Calculated properties

| Crystal | Symmetry | Case | Method | Remark | Result |
|---|---|---|---|---|---|
| Al3P2As | P3m1 | - | WC | - | calculated band gap 1.20 eV |
| PtPdSn8 | C222 | - | PET-OMat-S (machine-learned potential) | - | polycrystalline shear modulus in the Voigt-Reuss-Hill approximation 20.87 GPa; VRH Young's modulus 54.97 GPa |
| ordered Cd$_{0.5}$Zn$_{0.5}$S | P$\bar{4}$m2 | - | WC | - | average volume per atom 21.8 Å3/atom |
| Sn$_2$Ge$_3$Si$_7$ | P3m1 | - | PBEsol | - | average volume per atom 22.9 Å3/atom |
| W$_2$Cu | Fm$\bar{3}$m | in the unit cell of W$_2$Ni | PBEsol | - | N(E) within ~0.2 eV of E$_F$ 0.836 states/eV per atom; ⟨v$_F$⟩ 4.686 10⁵ m/s |
| Sn2GeS3 | P-3m1 | - | PBE | - | bulk modulus B$_0$ 56 GPa |
| Ca3P2 | P-3m1 | -1% uniaxial strain along [11-20] | PET-OMat-S (machine-learned potential) | - | average volume per atom 26.7 Å3/atom |
| GeSi2O6 | C2 | -1.6% uniaxial strain along [001] | PBE | doubtful | shortest center-to-vertex distance in the Ge coordination polyhedron 1.751 Å; maximum first-shell bond length around germanium 1.753 Å |
| Sn5C3Ge2 | Imm2 | - | r²SCAN | - | average volume per atom 20.4 Å3/atom |
| Cs$_2$NaGaF$_6$ | Fm$\bar{3}$m | - | mBJ | - | calculated band gap 8.92 eV |
| NaDyCrO$_4$ | Cmme | - | PBE+U | - | E$_f$ -2.70 eV atom⁻¹ |
| WFeZn2 | P4/mmm | - | PBEsol | - | N(E) within ~0.2 eV of E$_F$ 0.484 states/eV per atom; ⟨v$_F$⟩ 4.661 10⁵ m/s; spin polarization near E$_F$ -4.33 %; maximum local spin moment 2.504 μB |